Ba4PdO6 [R-3c], temperature: 900, bands: hse06, doping: 19 / Boltzmann transport at a constant relaxation time (r²SCAN's bands fitted to HSE06's, with spin-orbit coupling) / thermopower at 900 K for 10¹⁹ cm⁻³ hole doping within the constant scattering time approximation 505 μV/K / hole conductivity effective mass at 900 K and a carrier concentration of 10¹⁹ cm⁻³ 2.30 m₀ / p-type complexity factor Nv*K* at 900 K and p = 10¹⁹ cm⁻³ 0.6 / power factor S²σ at optimal hole doping at 900 K for a relaxation time of 10 fs 19.0 μW/(cm K²) / best-axis power factor S²σ at optimal hole doping at 900 K for a relaxation time of 10 fs 35.6 μW/(cm K²) / ratio of the maximum p-type power factor along the best axis to the worst-axis power factor at the same carrier concentration and 900 K 3.3
monoclinic BiSc3S6 [P21/m], temperature: 900, bands: hse06, doping: 19 / Boltzmann transport at a constant relaxation time (r²SCAN's bands fitted to HSE06's, with spin-orbit coupling) / thermopower at 900 K for 10¹⁹ cm⁻³ hole doping within the constant scattering time approximation 472 μV/K / hole conductivity effective mass at 900 K and a carrier concentration of 10¹⁹ cm⁻³ 1.44 m₀ / p-type complexity factor Nv*K* at 900 K and p = 10¹⁹ cm⁻³ 0.9 / power factor S²σ at optimal hole doping at 900 K for a relaxation time of 10 fs 19.3 μW/(cm K²) / best-axis power factor S²σ at optimal hole doping at 900 K for a relaxation time of 10 fs 49.2 μW/(cm K²) / ratio of the maximum p-type power factor along the best axis to the worst-axis power factor at the same carrier concentration and 900 K 11.9